Formula  System  Theory  Remark  Gibbs free energy at 25 °C of the upper point relative to the lower point (points taken from the ωB97M-V barrier) [kJ mol⁻¹]
hydrolysis of the Si–O bond in the SiO$_{2}$ cluster model Si(OH)F$_{2}$-OSiH$_{3}$ by H2O in aqueous solution  no further explicit waters, etchant at 1 mol/L, associative path  B3LYP-D4/C-PCM  this method missed its lab check  128.6
aqueous HF–H$_{3}$PO$_{4}$ etching of the Si-O bond of Si(OH)$_{2}$-O in the ring cluster Si(OH)$_{2}$O(SiH$_{2}$O)$_{2}$ (model of strained SiO$_{2}$)  3 further explicit waters, etchant at 1 mol/L, its parts already together, associative path  B3LYP-D4/C-PCM  this method missed its lab check  44.9